| Crystal | Space group | Case | Method | Remark | Result |
|---|---|---|---|---|---|
| monoclinic ZrO2 | P21/c | Sr_Zr, net magnetization 0 μB (q = 0), 1 μB (q = -1), metastable geometry for q = 0 | HISS | one charge is never the lowest (negative U); from an extrapolated curve; such values missed their lab check | reorganisation energy λ for q = 0, starting at the q = -1 equilibrium geometry 3.13 eV; Huang–Rhys factor in charge state 0, starting from the geometry of charge state -1 52 |
| 4H-SiC | P63mc | Si_C-O_i, k configuration on the C sublattice, M(q = +1) = 1 μ_B, M(q = 0) = 0 μ_B | HISS | one charge is never the lowest (negative U); such values missed their lab check | reorganisation energy λ for q = +1, starting at the q = 0 equilibrium geometry 0.76 eV; Huang–Rhys factor in charge state +1, starting from the geometry of charge state 0 20; accepting-mode phonon energy ħΩ for charge state +1, along the +1/0 configuration coordinate 35 meV; reorganisation energy λ for q = 0, starting at the q = +1 equilibrium geometry 0.97 eV; Huang–Rhys factor in charge state 0, starting from the geometry of charge state +1 20; accepting-mode phonon energy ħΩ for charge state 0, along the +1/0 configuration coordinate 45 meV |
| HfO2 | Pca21 | W_Hf, M_tot = 0 μ_B at q = +2, M_tot = 1 μ_B at q = +1 | DD-r2SCAN | such values missed their lab check | reorganisation energy λ for q = +2, starting at the q = +1 equilibrium geometry 1.01 eV; Huang–Rhys factor in charge state +2, starting from the geometry of charge state +1 22; accepting-mode phonon energy ħΩ for charge state +2, along the +2/+1 configuration coordinate 39 meV; reorganisation energy λ for q = +1, starting at the q = +2 equilibrium geometry 1.02 eV; Huang–Rhys factor in charge state +1, starting from the geometry of charge state +2 23; accepting-mode phonon energy ħΩ for charge state +1, along the +2/+1 configuration coordinate 38 meV |
| alpha-Al2O3 | - | Ge_Al-V_O, net magnetization 0 μB (q = +3), 1 μB (q = +2), metastable geometry for q = +2 | DD-r2SCAN | one charge is never the lowest (negative U); the pair isn't bound at some charges; such values missed their lab check | reorganisation energy λ for q = +3, starting at the q = +2 equilibrium geometry 1.73 eV; Huang–Rhys factor in charge state +3, starting from the geometry of charge state +2 30; accepting-mode phonon energy ħΩ for charge state +3, along the +3/+2 configuration coordinate 51 meV; reorganisation energy λ for q = +2, starting at the q = +3 equilibrium geometry 1.68 eV; Huang–Rhys factor in charge state +2, starting from the geometry of charge state +3 29; accepting-mode phonon energy ħΩ for charge state +2, along the +3/+2 configuration coordinate 51 meV |
| cubic Y2O3 | Ia-3 | Zr on Y's site, on the Y site with 6 O neighbours at a mean 2.28 Å, net spin 1 μB at charge 0 and 0 μB at charge -1, in a metastable form at charge 0 | r2SCAN | such values missed their lab check | reorganisation energy λ for q = 0, starting at the q = -1 equilibrium geometry 1.05 eV; Huang–Rhys factor in charge state 0, starting from the geometry of charge state -1 29; accepting-mode phonon energy ħΩ for charge state 0, along the 0/-1 configuration coordinate 31 meV; accepting-mode phonon energy ħΩ for charge state -1, along the 0/-1 configuration coordinate 26 meV |
| c-In2O3 | - | Ca_In, on In bonded to 6 O at 2.18 Å on average, magnetization 2 μB per cell at charge +1 and 1 μB per cell at charge 0 | HISS | the same atoms are lower as another defect; from an extrapolated curve; such values missed their lab check | reorganisation energy λ for q = +1, starting at the q = 0 equilibrium geometry 1.14 eV; Huang–Rhys factor in charge state +1, starting from the geometry of charge state 0 39 |
| HfZrO4 | Pc | Al_Hf, M_tot = 1 μ_B at q = 0, M_tot = 0 μ_B at q = -1 | r2SCAN | the same atoms are lower as another defect; from an extrapolated curve; such values missed their lab check | reorganisation energy λ for q = 0, starting at the q = -1 equilibrium geometry 0.95 eV; Huang–Rhys factor in charge state 0, starting from the geometry of charge state -1 27 |
| α-quartz SiO2 | P3221 | C on O's site next to interstitial K, net spin 0 μB at charge +3 and 1 μB at charge +2 | DD-r2SCAN | it has rearranged away from the named sites; the same atoms are lower as another defect; the pair isn't bound at some charges; an unsure charge correction; such values missed their lab check | reorganisation energy λ for q = +3, starting at the q = +2 equilibrium geometry 2.22 eV; reorganisation energy λ for q = +2, starting at the q = +3 equilibrium geometry 2.44 eV |
| zinc-blende GaAs | F-43m | interstitial W, net spin 2 μB at charge +2 and 1 μB at charge +1 | HSE06 | such values missed their lab check | reorganisation energy λ for q = +2, starting at the q = +1 equilibrium geometry 0.17 eV; Huang–Rhys factor in charge state +2, starting from the geometry of charge state +1 14; accepting-mode phonon energy ħΩ for charge state +2, along the +2/+1 configuration coordinate 12 meV; reorganisation energy λ for q = +1, starting at the q = +2 equilibrium geometry 0.18 eV; Huang–Rhys factor in charge state +1, starting from the geometry of charge state +2 13; accepting-mode phonon energy ħΩ for charge state +1, along the +2/+1 configuration coordinate 13 meV |
| zinc-blende GaP | F-43m | V_P, M_tot = 0 μ_B at q = -1, M_tot = 1 μ_B at q = -2 | HSE06 | one charge is never the lowest (negative U); such values missed their lab check | reorganisation energy λ for q = -1, starting at the q = -2 equilibrium geometry 0.32 eV; Huang–Rhys factor in charge state -1, starting from the geometry of charge state -2 21; accepting-mode phonon energy ħΩ for charge state -1, along the -1/-2 configuration coordinate 14 meV; reorganisation energy λ for q = -2, starting at the q = -1 equilibrium geometry 0.24 eV; Huang–Rhys factor in charge state -2, starting from the geometry of charge state -1 17; accepting-mode phonon energy ħΩ for charge state -2, along the -1/-2 configuration coordinate 13 meV |
| Si-I | - | Te_Si-O_i, M_tot = 1 μ_B at q = +1, M_tot = 0 μ_B at q = 0 | DD-r2SCAN | depends on the cell's size; such values missed their lab check | reorganisation energy λ for q = +1, starting at the q = 0 equilibrium geometry 0.01 eV; Huang–Rhys factor in charge state +1, starting from the geometry of charge state 0 0.61; accepting-mode phonon energy ħΩ for charge state +1, along the +1/0 configuration coordinate 23 meV; reorganisation energy λ for q = 0, starting at the q = +1 equilibrium geometry 0.01 eV; Huang–Rhys factor in charge state 0, starting from the geometry of charge state +1 0.59; accepting-mode phonon energy ħΩ for charge state 0, along the +1/0 configuration coordinate 23 meV |